Calculated properties

formula  symmetry  case  theory  remark  result
Rb2SnF4  Pnma  -  DD-RSH-CAM  -  calculated fundamental gap at the DD-RSH-CAM level 4.25 eV
PbSb2O6-type SrSb2O6  -  (0001) slab, alternative termination  DFT (r2SCAN)  may be polar  surface energy 2.20 J/m2
Co3Ni8IrSb12  P-31m  -  DFT (r2SCAN)  -  mass per unit volume 9.24 g/cm3; cohesive energy of the solid 3.91 eV per atom; DOS at E_F 0.52 per eV per atom
LiSrSb  Pnma  -  hybrid DFT (HSE06)  -  calculated minimum direct band gap 1.18 eV; calculated E_g^SOC 1.01 eV